First-principles data

PET-MAD-S 1.6 (machine-learned potential) gives intermetallic Ca8AgAu3 in P422 a lowest zone-centre optic mode frequency (negative when imaginary) of 24.74 cm⁻¹. DFT-HSE06 gives intermetallic InCu3 in P-6m2 an E_form of 0.18 eV per atom. DFT-PBEsol predicts that Mg2NbN3 (magnesium niobium nitride) in C2/c has an E_form of -1.11 eV per atom. When unstrained MnTe (NiAs type, P63/mmc) is measured, the ordered moment is 5 μB (for Mn). DFT-PBEsol gives MnTe (manganese telluride) in Cmc2_1 (+0.8% [100] uniaxial strain) a largest normal-mode wavenumber at the simulation cell's Brillouin-zone center of 201.1 cm⁻¹ and a largest on-site spin moment of 4.127 μ_B. DFT-PBEsol predicts that Hg2Cd3STe4 in R3m has an E_form of -0.30 eV per atom. PET-OMAD-S (machine-learned potential) gives InPS3 in Immm a K_0 of 19 GPa. DFT-HSE06 gives intermetallic Cu2Ga3 in P-3m1 (remark: without LO-TO splitting) a highest phonon wavenumber at q = 0 (without LO–TO splitting) of 223 cm⁻¹. PET-OMat-S (machine-learned potential) predicts that In2NP in R3m has a mean atomic volume of 21.0 Å^3/atom.